Computed values

## SnPt₂MgSr [No. 119]
PET-MAD-S 1.6 (machine-learned potential) results
bulk modulus K: 83 GPa

## InCaSrN [No. 63], Mg-for-Ca substitution (MgCa), on 1 of 8 sublattice sites
hybrid DFT (HSE06) results
ΔE_sub: 0.4 eV

## CrMo₂WN₄ [No. 187]
DFT (PBEsol) results
mean density of states in a window of roughly ±0.2 eV centred on EF: 0.501 states/eV per atom
GH: 231.3 GPa
Young's modulus E in the Hill approximation: 576.1 GPa
elastic stiffness constant C11: 657.5 GPa
elastic stiffness constant C12: 216.0 GPa
elastic stiffness constant C13: 211.2 GPa

## (101̄1)-oriented MnNaCl₃ surface [No. 148], 21.6 Å slab
DFT (PBEsol) results
IP: 5.2 eV

## (010)-oriented In₂Pd₈La surface [No. 2], 6.2 Å slab
hybrid DFT (HSE06) results
remark: doubtful
electron work function: 4.5 eV

## (100)-oriented Fe₂MnB surface [No. 82], 8.3 Å slab
hybrid DFT (HSE06) results
mean density of states in a window of roughly ±0.2 eV centred on EF: 0.267 states/eV per atom
spin polarization around the Fermi energy: -2.21 %
highest spin magnetic moment among all atomic sites: 3.952 Bohr magnetons

## FeBi2 [I4/mcm], Sn substituting for Bi, 1 in 16
rMS-RPBEl results
mean density of states in a window of roughly ±0.4 eV centred on EF: 0.661 states/eV per atom
spin polarization around the Fermi energy: -44.16 %
highest spin magnetic moment among all atomic sites: 2.643 Bohr magnetons

## TiMgN₂ [No. 166]
DFT (r2SCAN) results
V/N: 10 Å^3/atom

## Ti₃Hf₄CN₆ [No. 160]
rev-vdW-DF2 results
mean density of states in a window of roughly ±0.4 eV centred on EF: 0.341 states/eV per atom

## W4Cr5 [I4/mmm]
DFT (PBEsol) results
elastic stiffness constant C33: 515.6 GPa
elastic stiffness constant C44: 123.9 GPa
ν (Hill average): 0.295
polycrystalline longitudinal sound velocity: 5.890 km s⁻¹
vt (polycrystal): 3.177 km s⁻¹
Debye temperature from elastic wave velocities: 445.2 K

## (010)-oriented AlZn₂Ba₂ surface [No. 12], 4.9 Å slab
DFT (PBEsol) results
computed E_gap: 0.0 eV

## As₂Se₃ [No. 164], ultrathin sheet, 1L
MS1 results
effective mass of electrons: 0.11 m₀

## BiTi₄Sb₃ [No. 146]
hybrid DFT (HSE06) results
ΔEf: -0.5 eV atom⁻¹

## Sn₃CuPd₁₂ [No. 123], Ge-for-Sn substitution (GeSn) (site 1 of 2), on 1 of 6 sublattice sites
PET-OMAD-S (machine-learned potential) results
ΔE_sub: 0.6 eV

## Co₃Rh₃Ir₃V₂Ta [No. 2]
DFT (r2SCAN) results
mean density of states in a window of roughly ±0.4 eV centred on EF: 0.656 states/eV per atom
GH: 176.6 GPa
Young's modulus E in the Hill approximation: 442.2 GPa
ΔE_mix vs. Pmmm VIrRhCo and Pmmm TaIrRhCo: 13.43 meV atom⁻¹
ν (Hill average): 0.252
polycrystalline longitudinal sound velocity: 6.109 km s⁻¹

## ZrHfLa₂O₇ [No. 74], neutral vacant La site (VLa) (site 2 of 2), vs. pure elements, 44 atoms/cell
DFT (r2SCAN) results
E_form: 14.5 eV